First-principles data

* tetragonal Ga2Po5 [I4/m, no. 87]: r²SCAN+rVV10 first-neighbor distance r(Ga–Po) 2.75 Å, shortest Po–Po bond length 3.19 Å